Calculated properties

| Crystal | Symmetry | Theory | Bulk resistivity at room temperature [μΩ·cm] |
|---|---|---|---|
| InTe (indium telluride) | Fm-3m, no. 225 | r2SCAN meta-GGA | 24.8 |